GaBN2 in P3m1, -2% (0001) biaxial strain / QSGW / calculated E_g (direct): 5.381 eV
LuCuSn2 in P4/nmm / r²SCAN (remark: doubtful) / mean density of states in a window of roughly ±0.2 eV centred on E_F: 0.349 states/eV per atom
Au5CoNi2 in I4/mmm / SOGGA / calculated band-gap energy: 0.0 eV
V2CO in P63/mmc, +1.2% shear strain between [0001] and [1-100] / HSE06 / calculated band-gap energy: 0.0 eV
Ga8Te5Se3 in Pm, Pm order with 47% unlike pairs / PBEsol+D3(BJ) (remark: doubtful: it includes the strain energy of another functional's geometry) / energy difference ΔE with respect to the Pm arrangement having 36% dissimilar-atom pairs: -8.730 meV per atom
Hf2Ni3CuAl2 in P3m1, under 3 GPa pressure / PBEsol / volume: 14 Å³/atom
Co3Pd2Pt3 in P3m1 / PBEsol / mean density of states in a window of roughly ±0.2 eV centred on E_F: 1.052 states/eV per atom / near-E_F spin polarization: -59.15 % / largest single-site spin moment (m_max): 1.969 μ_B / E_MCA (positive: easy axis, negative: easy plane): 0.639 meV per atom / magnetocrystalline anisotropy energy per unit volume (positive values favor an easy axis): 7.596 MJ/m³ / orbital magnetic moment of the most magnetic element: 0.079 μ_B
C20H10N4S2 in P-1, under 2 GPa pressure / r²SCAN+rVV10 / volume: 10 Å³/atom
SnSi4C3Ge2 in Imm2, +0.5% biaxial strain in the (100) plane / GFN1-xTB (tight binding) / mean density of states in a window of roughly ±0.2 eV centred on E_F: 0.153 states/eV per atom / E_strain: 0.383 meV per atom / average of the two in-plane principal stresses (tension taken as positive): 0.677 GPa
MgZnSSe in R3m / r²SCAN / hole eff. mass (directional harmonic avg.): 0.463 mₑ
LiCa2CuO4 in P4/mmm / N12 / bulk modulus: 112 GPa
In4GeO4 in Cmc21 / PBEsol / enthalpy of formation: -1.1 eV/atom
Pd2HfGe2 in I4/mmm, at the lattice parameters of Co2HfGe2 / rVV10 / mean density of states in a window of roughly ±0.2 eV centred on E_F: 0.484 states/eV per atom
La2AlSi2 in Immm / HSE06 / elastic-constant Debye temperature T_D: 372.8 K
Ag2N2C2SO in Pm / r²SCAN+D3(BJ) / hole eff. mass (directional harmonic avg.): 0.813 mₑ
Rh2RuAl4 in R3m, +1% (0001) biaxial strain / r²SCAN (remark: doubtful: the average over energy may be far from the value at the Fermi level itself, and can even change the other way) / mean density of states in a window of roughly ±0.2 eV centred on E_F: 0.645 states/eV per atom
Ruddlesden-Popper Ba2ZrO4 in I4/mmm / PBEsol / enthalpy of formation: -3.2 eV/atom
AgZn2GaS4 in C2 / PBEsol+D3(BJ) (remark: doubtful: it includes the strain energy of another functional's geometry) / relative energy vs. I-42m ordering: 8.464 meV per atom
Y4Pt3Ga in Pmm2 / MN15-L / mean density of states in a window of roughly ±0.2 eV centred on E_F: 0.677 states/eV per atom
CsAgAu2Se2 in C2/m / LAK (remark: doubtful: it includes the strain energy of another functional's geometry) / enthalpy of formation: -0.7 eV/atom
HgVS2 in Pmc2_1, ferromagnetic configuration / rVV10 / lattice parameter along the a axis: 9.107 Å / lattice parameter b: 3.212 Å / unit-cell parameter c: 5.623 Å / mass per unit volume: 6.374 g/cm3 / mean nearest-neighbour (NN) spacing: 2.485 Å
Pb5SnSe6 in P-3m1, +1% (11-20) biaxial strain / SevenNet-0 (machine-learned potential) / volume: 30 Å³/atom
Ru4AgGa5 in P4/mmm / r²SCAN+SOC / volume: 14 Å³/atom
Co5Ni2 in C2/m / PBEsol / lattice parameter along the a axis: 7.706 Å / lattice parameter b: 3.484 Å / unit-cell parameter c: 5.466 Å / mass per unit volume: 9.427 g/cm3 / mean nearest-neighbour (NN) spacing: 2.432 Å / β angle of the conventional unit cell: 98.41 degrees
Ti2Ru4Ni2Al3Si in I4mm / r²SCAN / volume: 13 Å³/atom
GaAl2BSb4 in Imm2 / PET-OMat-S (machine-learned potential) / enthalpy of formation: 0.3 eV/atom
PAt3 in R-3, +1.5% (0001) biaxial strain / TASK / effective mass of electrons: 0.39 mₑ
LaFeSi in P4/nmm, +3% (100) biaxial strain / SevenNet-0 (machine-learned potential) / E_strain: 13.24 meV per atom / average of the two in-plane principal stresses (tension taken as positive): 3.397 GPa
BaCaPb in P4/nmm / HISS / C13: 18.63 GPa / C33: 45.55 GPa / C44: 15.03 GPa / isotropic Poisson ratio (VRH): 0.234 / polycrystalline P-wave velocity: 3.053 km/s / transverse wave speed c_T in a polycrystalline solid: 1.799 km/s
In3B2N5 in C2/m / PBEsol / volume: 12 Å³/atom
Ga3PAsSb in P3m1, P3m1 ordering, 17% unlike pairs / PET-MAD-S 1.6 (machine-learned potential) / volume: 24 Å³/atom
C16H15 in P-1, at 0.5 GPa / rVV10 (remark: without LO-TO splitting) / highest-frequency Γ mode without LO–TO splitting: 3103 cm^-1